Computed values

a collision-limit estimate on PBE0-D3(BJ) predicts that the gas-phase reaction GeH2Et2 → GeH2Et + Et (remark: not checked against measurements) has a log10 of an upper bound on the high-pressure rate constant in s⁻¹ (200 °C) of -13.1, a log10 of an upper bound on the high-pressure rate constant in s⁻¹ (300 °C) of -7.3 and a log10 of an upper bound on the high-pressure rate constant in s⁻¹ (400 °C) of -3.2.
a collision-limit estimate on PBE0-D3(BJ) predicts that the gas-phase reaction TeMe(OiPr) → TeMe + OiPr (remark: not checked against measurements; spin-orbit coupling is treated only roughly) has a log10 of an upper bound on the high-pressure rate constant in s⁻¹ (200 °C) of -4.2, a log10 of an upper bound on the high-pressure rate constant in s⁻¹ (300 °C) of -0.2 and a log10 of an upper bound on the high-pressure rate constant in s⁻¹ (400 °C) of 2.6.
a collision-limit estimate on ωB97M(2)//PBE0-D3(BJ) predicts that the gas-phase reaction MoF4(OH) → MoF3(OH) + F (remark: not checked against measurements) has a log10 of an upper bound on the high-pressure rate constant in s⁻¹ (200 °C) of -29.0, a log10 of an upper bound on the high-pressure rate constant in s⁻¹ (300 °C) of -20.9 and a log10 of an upper bound on the high-pressure rate constant in s⁻¹ (400 °C) of -15.2.
a collision-limit estimate on ωB97M(2)//PBE0-D3(BJ) gives the gas-phase reaction Si(NSi2H6)(OMe)3 → Si(OMe)3 + NSi2H6 (NSi2H6: disilylamido) (remark: not checked against measurements) a log10 of an upper bound on the high-pressure rate constant in s⁻¹ (200 °C) of -37.2, a log10 of an upper bound on the high-pressure rate constant in s⁻¹ (300 °C) of -27.2 and a log10 of an upper bound on the high-pressure rate constant in s⁻¹ (400 °C) of -20.1.